According to ωB97X-D3(BJ), the transition state of the gas-phase protolysis MoCp2Cl2 + N2H4 → Mo(NH2NH)CpCl2 + CpH (singlet pathway) has a modulus of the imaginary frequency ω‡ of 1464 cm^-1 and a q$_{Hirshfeld}$ (first reactant fragment) of -0.21 e.
At the ωB97M-V//r2SCAN+rVV10 level, the reaction SiH4(g) + H* → SiH3* + H2(g) (exchange with a surface group; the molecule's Si atom gives one of its own H atoms to the leaving group, and takes the surface's) at a surface Si atom on H-covered 3C-SiC(001)-2×1 (1.52 nm² cell) (remark: not checked against measurements) shows a ΔE$_{ads}$ before reaction (negative if bound) of -0.23 eV, an E(separated products) − E(separated reactants) of 0.15 eV, an energy of the adsorbed products relative to the separated reactants, before desorption of 0.14 eV and a desorption energy of the gas-phase product of 0.02 eV.
At the DFT (r2SCAN) level, the Ir interstitial in sapphire (aluminium oxide) (lowest formation energy configuration for each q) (remark: the supercell may bias an open shell's anisotropy; not checked against measurements) shows a minimum eigenvalue of the elastic dipole tensor P(q = +2), electron chemical potential at the VBM (positive for a defect that expands the host) of 20.3 eV, an intermediate principal double-force moment of the defect (elastic dipole, positive = expansive), charge +2, Fermi level at the top of the valence band of 23.7 eV and a most positive principal value of the elastic dipole tensor for charge state +2, Fermi level pinned at the VBM (positive for an expansive defect) of 48.2 eV.
At the hybrid DFT (HSE06) level, V_O defect in the interface region of a-La$_2$O$_3$ on a-HfO$_2$ (z = 2.3 Å into a-La$_2$O$_3$ (z = 0 at interface 1), bonding neighbors: 4 La) (remark: one site in one model; the glass itself may hold the carrier; includes a wider rearrangement of the stack; a lower structure may be missing; this method missed its lab check; includes rebonding) shows a ΔQ = (Σ m$_i$ ΔR_i²)^½ between charge states +2 and 0 of 21.6 amu^½ Å.
According to HSE06 ΔSCF on r2SCAN+rVV10 geometries, a C atom (bonded to N and 3 C; one of 2 alike) of intact adsorbed W(NtBu)2(NMe2)2 on hydroxylated monoclinic HfO2(-111), with 2.3 terminal OH and 2.3 bridging OH per nm² (coverage 0.57 per nm²) (remark: not checked against measurements; at best metastable, as a reacted form is lower) has a core-level C 1s binding-energy shift (relative to C bonded to N and 3 C in gaseous W(NtBu)2(NMe2)2) of 0.10 eV.
According to LAK on r2SCAN geometries, an O atom (bonded to 1 In and 3 Ga at 1.87 to 2.29 Å) in a-In–Ga–Zn–O with cation ratio In:Ga:Zn = 2:3:1 (pristine structure from quench run 4) (remark: such values missed their lab check; a learned potential made the glass) has an oxygen-17 quadrupolar coupling C_Q of 2.02 MHz.
At the ωB97M-V/C-PCM//B3LYP-D4 level, acid hydrolysis of the Si–C bond in the low-k organosilicate cluster model Si(OH)$_3$-CH$_3$ by aqueous H$_3$O⁺ (reactants plus 6 explicit H2O, etchant conc. 1 M, dissociative mechanism) (remark: this method missed its lab check; probably too high, as the hydronium must stay beside the bond) shows a G$_{rel}$ of the reactant complex (RC) at 25 °C, with the infinitely separated reactants set to zero of 23.1 kJ mol⁻¹, a Gibbs energy of the first transition state relative to the separated reactants (Si-C breaks and H transfer, 25 °C) of 173.9 kJ/mol, a Gibbs energy of the first intermediate relative to the separated reactants (with the bond broken and nothing in its place, 25 °C) of 137.7 kJ/mol, a ΔG(separated reactants → TS2) at 25 °C (H transfer) of 145.7 kJ mol⁻¹, a Gibbs free energy of the second intermediate (bond cleaved, nothing in its place) relative to the separated reactants at 25 °C of 126.8 kJ mol⁻¹ and a free energy of the product complex with respect to the isolated reactants at 25 °C of -61.5 kJ mol⁻¹.
According to LAK + Landauer transport, Sn at the Σ19 (116)[1-10] symmetric tilt grain boundary in bcc Mo (substituting for Mo, 1.63 solute atoms per nm²) (remark: the same calculation in r2SCAN missed its lab check on pure metals' clean boundaries; may not be converged) has a change in specific resistance relative to the clean grain boundary of 0.022 fΩ m², a Sharvin-corrected specific resistance of 0.919 fΩ m², a mean electron reflectivity of 52.2 % and a Landauer conductance per unit area of 0.5684 ×10¹⁵ S/m².
According to rev-vdW-DF2, the reaction cyclo[C(CH)CCCHCH]* → cyclo[CCCCHCH]* + CH* on Al-terminated D023-ZrAl3(110) has a d(C–C) at the saddle point for the bond being cleaved of 2.15 Å, an abs(ν$_{imag}$) at the TS, rigid slab of 336 cm^-1, a Bader charge on the adsorbate in the transition state (net) of -4.19 e and a ZPVE correction to the forward barrier height of -0.08 eV.
At the harmonic transition-state theory on RPBE//rev-vdW-DF2 level, the reaction SiCl2N(CH3)2* → SiClN(CH3)2* + Cl* on Si-terminated Mo5Si3(110) shows a log10 of the rate constant of the forward reaction in s⁻¹ at 200 °C of 8.8, a log10 of the rate constant of the forward reaction in s⁻¹ at 300 °C of 9.6, a log10 of the rate constant of the forward reaction in s⁻¹ at 400 °C of 10.1 and a log10 of the reverse rate constant in s⁻¹ at 300 °C, per site at unit coverages of 1.8.
According to TASK on r2SCAN geometries, heavily cadmium-doped AlP (F-43m, 1.5×10²¹ dopant atoms/cm³ on 6.25% of the aluminum sites) (non-SOC calculation, ordered array of neutral impurities, host at its undoped r2SCAN lattice constants) (remark: the same calculation in HSE06 missed its lab check) has a computed carrier-induced bandgap shift at matched hole density (undoped host, uniform neutralising background) of 0.060 eV, a m*$_{opt}$ (undoped host + jellium, same hole concentration) of 0.658 m_0 and an unscreened ħω_p (undoped host, same hole concentration in jellium) of 1.78 eV.
According to transition-state theory with Eckart tunneling on ωB97M-V//ωB97X-D3(BJ), the reaction of SiI$_2$(OCH$_3$)$_2$ with HI to form SiI$_3$OCH$_3$ and CH$_3$OH in the gas phase (remark: this method missed its lab check on rates) has a base-10 logarithm of the high-pressure-limit probability of reaction per collision at 100 °C of -17.2, a base-10 logarithm of the high-pressure-limit probability of reaction per collision at 200 °C of -14.5, a base-10 logarithm of the high-pressure-limit probability of reaction per collision at 300 °C of -12.8 and a base-10 logarithm of the high-pressure-limit probability of reaction per collision at 400 °C of -11.6.
At the r2SCAN-D4//ωB97X-D3(BJ) level, the vapor-phase conversion of AlH(C$_2$H$_5$)$_2$ and BH$_3$ into AlH$_2$(C$_2$H$_5$) and BH$_2$CH$_2$CH$_3$ by exchange of ligands (remark: not checked against measurements) shows a ΔH$_r$(T = 298 K) of -22.8 kJ mol⁻¹.
At the harmonic transition-state theory on rev-vdW-DF2 level, the fragmentation of surface-bound Ir(cyclo[C(CHCH$_3$)CHCHCHCH])(chd) into Ir(chd) and cyclo[C(CHCH$_3$)CHCHCHCH] adsorbates on iridium (211) (chd: 1,3-cyclohexadiene) (remark: this method missed its lab check on barriers; an adsorbate's ring lies on the surface, and has nearly left its metal; an earlier saddle may be higher; no saddle, and the path may rise further) shows a log10 of the rate constant of the forward reaction in s⁻¹ at 200 °C of 11.6, a log10 of the rate constant of the forward reaction in s⁻¹ at 300 °C of 11.8 and a log10 of the rate constant of the forward reaction in s⁻¹ at 400 °C of 11.9.
According to ωB97X-D3(BJ), the gas-phase insertion pathway from CrO$_2$Cl$_2$ + SiCl$_2$ to CrO$_2$(SiCl$_3$)Cl has a r(Cr–Cl) of the reacting bond in the first reactant of 2.11 Å, a first-reactant Mayer bond order for the Cr–Cl bond that undergoes reaction of 1.05 and a Hirshfeld stockholder charge of the first reactant's chromium atom of 0.70 e.
According to optB88-vdW//rev-vdW-DF2, the reaction Ru(CH3)Cp(CO)2* → Ru(cyclo[CCHCHCHCH])(CH3)(CO)2* + H* on Ru(0001) precovered with 6.3 CH3 per nm² (supercell area of 1.59 nm²) (remark: the same calculation in rev-vdW-DF2 missed its lab check on clean surfaces' barriers; the layer rearranges into a higher form than its reference, and a lower one may exist; the search may have missed a lower arrangement of the layer) has an activation energy (E$_a$) relative to the adsorbed reactant state of 0.56 eV and a ΔΔE_TS (covered − clean, each vs. gas phase) of 1.52 eV.
At the rev-vdW-DF2 level, Rh(CH$_2$CHCH$_2$)$_3$(ads) on N-precovered Rh(111) with an N areal density of 3.8 × 10^14 cm⁻² (supercell area of 1.57 nm²) (remark: this method missed its lab check on clean surfaces; it may split as it lands; it binds differently on the clean surface) shows a weakening of adsorption relative to the clean surface (positive if weaker) of 0.36 eV.
At the DFT (r2SCAN) level, an O atom (bonded to 2 Ga and 2 Zn; to 2 Ga and 1 Zn without the defect; 3.07 Å from the defect) at an O vacancy with one H 4.2 Å away (charge -1; as H on metal; the missing O was bonded to 1 In and 3 Zn; the metals nearest to the vacant site are Ga at 1.5 Å, In at 1.8 Å, Zn at 2.5 Å, Zn at 2.6 Å and Zn at 3.3 Å) in a-In–Ga–Zn–O with cation ratio In:Ga:Zn = 1:1:4 (remark: not checked against measurements; a learned potential made the glass; metals trap two of the electrons, and in HSE06 such forms are almost never as stable as charge +1; without the cell's charged background, about 0.2 eV higher per unit of positive charge; with the core hole its sign may differ) shows an initial-state O 1s binding energy relative to the average for oxygen in the defect-free film of 0.14 eV and a defect-induced initial-state shift in the O 1s binding energy of the same atom of -0.05 eV.
At the HSE06 on r2SCAN+rVV10 geometries level, o-Hf$_{0.5}$Zr$_{0.5}$O$_2$ (Pca2₁, polar) ((101) epitaxial film, biaxial strain of -1%, alloy modelled by one Hf$_{16}$Zr$_{16}$O$_{64}$ SQS, spatially uniform switching via a tetragonal structure) shows a computed bandgap energy (at the transition state) of 6.11 eV.
At the r2SCAN on HSE06 geometries level, C on N's site next to Ge on Al's site in wurtzite AlN (P63mc) (charge +1, spin 1/2, about Cs symmetry, nucleus: N with 4 Al at 1.89 to 1.91 Å, 3.02 Å from the atom with the most spin, mean of 2 alike) shows a C$_Q$(¹⁴N) of 0.30 MHz and a net spin within the atom's Voronoi cell of 0.056 electrons.
According to r2SCAN+rVV10, a 6-atom Re cluster on the clean TiSi$_2$ (C54) (001) surface (most favorable adsorption geometry found, cluster unreacted with the surface) (remark: this method missed its lab check; rests on an intact structure that is metastable against reacting with the surface; the thin slab distorts; the surface is metastable, as it has a lower form) has an E$_b$/n relative to isolated adatoms (positive = attractive) of 0.81 eV, a detachment energy of one atom to an isolated adatom of 0.51 eV, an E/atom above the bulk metal of 1.54 eV, an E$_b$ = (E$_{slab}$ + n E$_{atom}$ − E$_{cluster}$/slab)/n of 6.42 eV, a fragmentation energy into adsorbed clusters of 4 and 2 atoms of 0.42 eV and a fragmentation energy into adsorbed clusters of 3 and 3 atoms of 1.97 eV.
At the BEEF-vdW on rev-vdW-DF2 geometries level, an ordered monolayer of the phosphonic acid C8H19O3P (R-PO(OH)2 → RPO3H* + ½ H2, R = octyl) on bare Pd(111) (remark: not checked against measurements; r2SCAN+rVV10's magnetism here may be an artefact; a small difference, which magnifies errors) shows an incremental reaction energy per added molecule (4.36 → 5.09 nm⁻², negative if exothermic) of 1.4 eV.
At the DFT (r2SCAN) level, an O atom (bonded to 3 In and 1 Ga; 2.78 Å from the defect) at an O vacancy holding two H (charge 0; as two H on metals; the missing O was bonded to 2 In, 1 Ga and 1 Zn; nearest metals In at 2.0 Å, In at 2.2 Å, Ga at 2.3 Å, Zn at 2.8 Å and Ga at 3.3 Å) in a-In–Ga–Zn–O with cation ratio In:Ga:Zn = 3:1:2 (remark: such values missed their lab check; a learned potential made the glass; includes a lasting rearrangement of the glass) shows an oxygen-17 quadrupolar coupling C_Q of -2.85 MHz and an EFG tensor asymmetry of 0.21.
According to RPBE on rescaled rev-vdW-DF2 geometries, Co/Si-terminated CoSi$_2$(110) with one Si atom 1.9 Å below the surface replaced by As (remark: the same calculation in rev-vdW-DF2 missed its lab check on pure metals) has a ΔE$_{sub}$ (As from AsH$_3$(g) − 3/2 H$_2$(g), Si to Si(s)) of 0.48 eV and an impurity segregation energy, E(this site) − E(same site type 3.8 Å deep) of 0.01 eV.